Simulation summary

BeSr2P2 in Cmc21, orthorhombic
functional: PET-OMAD-S (machine-learned potential)
compression modulus: 47 GPa

TaZrBa2O6 in Fm-3m, cubic
functional: DFT-r2SCAN
compression modulus: 177 GPa

AlPtCa in P-62m, hexagonal
functional: PET-OMat-S (machine-learned potential)
compression modulus: 84 GPa

AuBa3 in R-3m, rhombohedral
functional: PET-OMAD-S (machine-learned potential)
compression modulus: 9 GPa

Ag2AlGaS4 in I-4
functional: DFT-PBEsol
compression modulus: 74 GPa

CaBa2B2Se5S in P1, triclinic
functional: PET-OMAD-S (machine-learned potential)
compression modulus: 36 GPa

YHf2N3 in P-3m1
functional: PET-OMAD-S (machine-learned potential)
compression modulus: 233 GPa

CuPtFe in Imm2, orthorhombic
functional: DFT-PBEsol
compression modulus: 211 GPa

Au7Cu2 in P-31m, trigonal
functional: EAM (force field)
compression modulus: 162 GPa

TiSi2C3 in Imm2, orthorhombic
functional: DFT-PBEsol
compression modulus: 200 GPa

TlHgYMg in F-43m, cubic
functional: DFT-PBEsol
compression modulus: 62 GPa

GaB4As5 in Imm2
functional: DFT-PBEsol
compression modulus: 121 GPa

BiPbSbO6 in P312, trigonal
functional: optB88-vdW
compression modulus: 86 GPa

AgBa8As5 in I-4, tetragonal
functional: DFT-PBEsol
compression modulus: 30 GPa

Rb2InBiBr6 in R3
functional: PET-MAD-S 1.6 (machine-learned potential)
compression modulus: 14 GPa

InAuSc in P63/mmc, hexagonal
functional: PET-OMat-S (machine-learned potential)
compression modulus: 83 GPa

Nb2Ca2O7 in C2/m, monoclinic
functional: DFT-PBEsol
compression modulus: 92 GPa

MnFe2CoNi6 in P21/m
functional: PET-OMat-S (machine-learned potential)
compression modulus: 175 GPa

Rh4IrCo5La2 in C2/m, monoclinic
functional: MACE-MPA-0 (machine-learned potential)
compression modulus: 143 GPa

VWMoPd in I4mm
functional: DFT-PBEsol
compression modulus: 250 GPa

PbRh3Mo12 in Fm-3, cubic
functional: MACE-MPA-0 (machine-learned potential)
compression modulus: 233 GPa

Co8Rh in I4/mmm, tetragonal
functional: MACE-MPA-0 (machine-learned potential)
compression modulus: 201 GPa

Pt4Rh4Ru in I4/mmm, tetragonal
functional: DFT-PBEsol
compression modulus: 296 GPa

ordered TiTa0.5Nb0.5N2 in I4/mmm, tetragonal
functional: DFT-PBEsol
compression modulus: 325 GPa

Sn4PdNiRu2Ta4 in I-4, tetragonal
functional: HSE12s
compression modulus: 180 GPa

Ir4Ru in R-3m, rhombohedral
functional: PET-OMAD-S (machine-learned potential)
compression modulus: 374 GPa

BaPt3As in Cmcm
functional: MACE-MPA-0 (machine-learned potential)
compression modulus: 112 GPa

Pb3MgS2Se2 in R3m, rhombohedral
functional: PET-MAD-S 1.6 (machine-learned potential)
compression modulus: 56 GPa

Co3Mn in P-6m2, hexagonal
functional: DFT-PBEsol
remark: doubtful
compression modulus: 241 GPa

AuPdCa2 in Cmmm, orthorhombic
functional: SevenNet-0 (machine-learned potential)
compression modulus: 51 GPa

Sc2HfLa6 in Immm, orthorhombic
functional: PET-OMat-S (machine-learned potential)
compression modulus: 31 GPa

Ba2Ga2Al2Se5S3 in P1
functional: DFT-PBEsol
compression modulus: 32 GPa